DFT results

formula; space group; system; functional; remark; result
4H-SiC; P6_3mc, hexagonal; defect pair of a C-on-Si antisite defect and C-site N, 4H polytype, charge -1, Cs symmetry, atom: the defect's N, with 3 Si as neighbours; r2SCAN; -; "Einstein frequency along the stiffest axis (all other atoms fixed) 765 1/cm; Einstein wavenumber along the intermediate principal axis (all other atoms fixed) 758 1/cm; Einstein wavenumber along the softest principal axis (all other atoms fixed) 459 1/cm"
bixbyite In2O3; Ia-3, cubic; In-site Tc, 6-coordinate In site, mean In–O bond length 2.18 Å, spin-only moments 2 μB (charge +2) and 3 μB (charge +1), charge +2 in a higher-lying local minimum; HISS; "the host also self-traps holes; such values missed their lab check"; vertical hole photoionization energy of the defect in charge state +2 2.09 eV
monoclinic HfO2; P21/c; W on Hf's site next to a vacancy of O, charge +2, spin 1, on the O site with 3 Hf at a mean 2.08 Å, about C1 symmetry, nucleus: W with 6 O at 1.93 to 2.23 Å, part of the defect and with the most spin; HSE06; "transition-metal guests' couplings missed their lab check; much of the isotropic part may be the PAW potential's error; the PAW potential made test molecules' isotropic parts too large; the orbital term is left out, and may be large; the isotropic part lacks core polarization; in a test radical the isotropic part was over 25% off the all-electron value"; isotropic component of the ¹⁸³W hyperfine interaction -55.8 MHz
borosilicate glass with an atomic ratio B:Si = 4:15 (modeled as Si30B8O72); -; one N2 molecule, at one cell's bottleneck, in a ring of 6 Si, 2 B and 8 O atoms, centred 1.99 Å from the nearest atom of the undisturbed glass, closest contact N to O 2.64 Å; r2SCAN+rVV10; "not checked against measurements; the glass is a bond-switching model"; "ETS − E_gas for permeation (TS: highest point of the easiest path through the glass, gas: free-gas reference state) 0.70 eV; energy barrier for diffusion along the easiest path through the glass (highest point minus lowest-energy site) 1.00 eV; zero-point vibrational energy correction to the permeation barrier height 0.04 eV"
ZnO in the flat-layer P6_3/mmc-type hexagonal structure (planarity imposed), with Na on 8.33% and Ga on 8.33% of cation sites; -; cell and ions relaxed to zero stress, single Zn40Na4Ga4O48 SQS cell; PBEsol; not checked against measurements; "unit-cell parameter a 3.446 Å; unit-cell parameter c 4.436 Å"
wurtzite ZnO; -; defect pair of Zn-site Ag and an O vacancy defect, total spin moment of 1 μB in the 0 charge state and 0 μB in the -1 charge state; HSE06; one charge is never the lowest (negative U); "trap level Et − Ev (0/−1) 1.63 eV; trap depth Ec − Et (0/−1) 0.91 eV"
amorphous indium-gallium oxide (1:2 In:Ga); -; "Ga atom (with a share of the trapped electrons; neighbours O at 1.89, 1.91 and 2.04 Å; nearest metal In at 2.59 Å; 2.1 Å from the defect) at an O vacancy (charge 0; the missing O was bonded to 3 In and 1 Ga; nearest metals In at 1.7 Å, Ga at 2.1 Å, In at 2.3 Å, In at 2.4 Å and Ga at 3.0 Å)"; HSE06 on r2SCAN geometries; "such values missed their lab check; a learned potential made the glass; the sign means little, as η is near 1"; "⁷¹Ga C_Q -23.8 MHz; EFG tensor asymmetry 0.93"
alpha-Ge; -; defect pair of substitutional C and substitutional C, total spin moment of 1 μB in the -1 charge state and 0 μB in the -2 charge state; r2SCAN; "the spin is unsure; the pair isn't bound at some charges; one charge would lose its carrier to a band; from an extrapolated curve; such barriers missed their lab check, and real ones can be far lower"; classical hole capture barrier at charge -2 from the configuration coordinate diagram 0.78 eV
amorphous In-Ga-Zn oxide (In:Ga:Zn = 2:1:3); -; "O atom (bonded to 1 In and 3 Zn; 3.16 Å from the defect) at interstitial H (charge +1; as a hydroxyl; nearest metals Zn at 2.3 Å, Zn at 2.5 Å, Zn at 2.5 Å, Zn at 2.6 Å and Ga at 2.8 Å)"; r2SCAN; "such values missed their lab check; a learned potential made the glass"; "¹⁷O quadrupolar coupling constant C_Q -1.70 MHz; EFG tensor asymmetry 0.50"
β-Ga2O3; C2/m; Li on Ga's site, charge +1, spin 3/2, on the Ga site with 4 O at a mean 1.84 Å, about Cs symmetry, nucleus: O with 2 Ga at 1.89 to 2.01 Å and 1 Li at 1.92 Å, 2.98 Å from the atom with the most spin, mean of 2 alike; PBEsol on HSE06 geometries; the ground state is unsure; "¹⁷O hyperfine coupling (Axx + Ayy + Azz)/3 -10.8 MHz; anisotropic ¹⁷O hyperfine coupling constant b (A∥ = a + 2b) -31.8 MHz; quadrupolar coupling constant χ of oxygen-17 -7.84 MHz; net unpaired spin inside the atomic Voronoi polyhedron 0.637 electrons"
amorphous SiO2 with 4.1 F per nm²; -; "etch step (*O)2SiF2 + HF(g) + NH3(g) → (*O)SiF3 + *OH + NH3(g) (HF breaking the Si-O back bond, with NH3 as the proton's relay; once the site has reacted with 1 HF), at the Si that starts bonded to F at 1.56, F at 1.57, O at 1.60 and O at 1.60 Å, whose 1.60 Å bond breaks, 1.45 nm² cell"; r2SCAN+rVV10; "one patch of a glass that a learned potential made; one site of one small amorphous model; the surface is metastable, as it has a lower form"; "length of the newly formed Si–F bond in the product 1.56 Å; length of the newly formed O–H bond in the product 0.97 Å"
antipolar orthorhombic (Pbca) Hf0.5Zr0.5O2 with Al on 6.25% of the cation sites and Ta on 6.25% of the cation sites; -; clamped to the polar phase's (001) plane at -2% biaxial strain, in its own lowest orientation, one quasi-random Hf14Zr14Al2Ta2O64 cell; r2SCAN+rVV10; -; "volume per cation 32.82 Å^3; σ∥ (mean in-plane stress, tensile positive) 1.4 GPa"
hexagonal La2O3; -; defect pair of La-site Al and O-site F, charge 0, spin 1/2, on the O site with 6 La at a mean 2.73 Å, about C1 symmetry, nucleus: La with 7 O at 2.33 to 2.74 Å, 3.86 Å from the atom with the most spin; HSE06; the cell is far too small for this state; "net unpaired spin inside the atomic Voronoi polyhedron 0.005 electrons; integrated d spin density inside the atomic PAW sphere 0.003 electrons; f component of the site's PAW-sphere spin magnetisation 0.002 electrons"
Si (Fd-3m) with Mg on 0.781% of the Si sites (3.9×10²⁰ cm⁻³); -; periodic array of neutral dopants, at the undoped r2SCAN lattice, no spin-orbit coupling; r2SCAN; "not checked against measurements; its carriers are neither clearly free nor bound"; "spin magnetic moment per dopant atom 1.95 μ_B; Mg magnetic moment 0.06 μ_B; magnetic moment on the neighbours of Mg 0.37 μ_B"
interstitial hydrogen in amorphous indium tin zinc oxide (In:Sn:Zn = 1:1:1); -; model 3 (150 atoms/cell), Fermi level at EC, reservoir ½H2; HISS; "a learned potential made the glass; not checked against measurements"; "formation energy E^f[X^q] of the lowest-energy site, q = +1 -0.99 eV; energy of formation at the most favourable site (charge -1, only the hydride included at -1) 0.54 eV"
Rh; Fm-3m, cubic; Cu_Rh-C_i pair, cell with 108 lattice sites, defect–defect distance 3.32 Å, 3 bridging host atoms, C 6-fold coordinated to Rh; r2SCAN; -; nearest C–Rh separation 2.00 Å
wurtzite AlN; P63mc; Ga on Al's site next to interstitial N, charge -3, C1 but nearly Cs symmetry, further mode above the host's phonon bands: the only one, largest on an N with 4 Al as neighbours; r2SCAN; -; mode frequency (harmonic) 1059 1/cm
reaction Co(CH2CHCH2)(CO)3(g) + 1/2 CH3CH2OH(g) → Co(s) + 3/2 CH2CCH2(g) + 1/2 CH3CHO(g) + 3/2 CO2(g); -; -; ωB97M-V with measured sublimation enthalpies; this method missed its lab check; reaction enthalpy ΔH at T = 298 K -0.06 eV
outdiffusion of atomic fluorine at the silicon/titanium-terminated TiSi(210) surface; -; axes b < c < a, the most weakly bound atom of an adsorbed layer of 5.1 F atoms/nm² (5 per cell), with the others left on the surface, from its most stable site up to 2.15 Å deep to that on the surface; r2SCAN+rVV10 + harmonic transition-state theory on rescaled rev-vdW-DF2 geometries and vibrations; not checked against measurements; "common logarithm of the first-order rate constant (s⁻¹) at 200 °C 8.2; common logarithm of the first-order rate constant (s⁻¹) at 300 °C 9.1; common logarithm of the first-order rate constant (s⁻¹) at 400 °C 9.6"
Pd_Ni in NiAl(110) (Al/Ni-terminated, site depth 2.1 Å); -; -; rev-vdW-DF2; this method missed its lab check on pure metals; "Pd_Ni defect formation energy (μ_Pd from solid Pd, μ_Ni from ferromagnetic bulk Ni) -0.27 eV; seg. energy (ref. like site at depth 4.2 Å, negative favors this site) -0.09 eV"
theta-Al2O3; -; Al-site Hf, Al site surrounded by 6 O atoms averaging 1.93 Å away, m_tot(q = +1) = 0 μB, m_tot(q = 0) = 1 μB; r2SCAN; such values missed their lab check; "reorganisation energy λ for q = +1, starting at the q = 0 equilibrium geometry 1.77 eV; Huang–Rhys factor S for relaxation in charge state +1 from the geometry of charge state 0 42; effective vibrational energy ħΩ of the charge +1 state along the +1/0 configuration coordinate 37 meV; effective vibrational energy ħΩ of the charge 0 state along the +1/0 configuration coordinate 35 meV; emission FWHM at 0 K for hole capture in charge state 0 0.72 eV"
amorphous In-Ga-Zn-O (In:Ga:Zn = 5:1:3); -; "In atom (with a share of the trapped electrons; neighbours O at 2.14, 2.19, 2.24 and 2.25 Å; nearest metal In at 2.91 Å; 2.26 Å from the defect) at an O vacancy holding one H (charge -1; as H on metal; the missing O was bonded to 2 In and 2 Zn; nearest metals Zn at 1.7 Å, Zn at 2.0 Å, In at 2.3 Å, In at 2.4 Å and Ga at 3.5 Å)"; r2SCAN; "such values missed their lab check, which had only other elements; a learned potential made the glass; it may ionize in a larger cell; metals trap two of the electrons, and in HSE06 such forms are almost never as stable as charge +1"; "¹¹⁵In quadrupolar coupling constant C_Q -202 MHz; EFG tensor asymmetry 0.86"
α-GeSe; Pnma, orthorhombic; interstitial Ru; DD-RSH-CAM; "a lower state may be missing; a charge may not be stable; this method missed its lab check on levels"; "ZPL (h⁺ capture at q = 0) 0.66 eV; Franck-Condon shift dFC for capture of a hole by a center of charge 0 0.29 eV; mean phonon energy of the q → q + 1 hole-capture transition with q = 0 16 meV; Huang–Rhys factor (lower bound) for hole capture in the 0 charge state 17.8; classical barrier height Eb for nonradiative h⁺ capture at q = 0 0.11 eV; luminescence peak if a centre of charge 0 captures a hole radiatively 0.37 eV"
HfZrO4; Pc, monoclinic; defect pair of Hf-site Sc and Hf-site Y, polar orthorhombic phase, Hf and Zr in alternate (001) planes, charge -1, spin 1/2, about C1 symmetry, nucleus: Hf with 7 O at 2.08 to 2.23 Å, 3.58 Å from the atom with the most spin; HSE06; "this charge is never the stable one; the isotropic part lacks core polarization"; "A_iso(¹⁷⁷Hf) -12.8 MHz; axial part (A∥ − A_iso)/2 of the ¹⁷⁷Hf hyperfine tensor -0.29 MHz"